Formula & Case & Functional & Remark & Infrared intensity per cell for polarization perpendicular to the surface [km/mol] \\
\hline
otherwise H-saturated Si(111) surface & band of the umbrella of SiH3 bonded to Si (one mode per cell) at the reacting site after the step SiH4(g) → SiH3* + H* (at two neighbouring top atoms (bare Si and bare Si)), computational cell 1.2 nm² in area & rev-vdW-DF2 & not checked against measurements; the product may have lower forms & 110 \\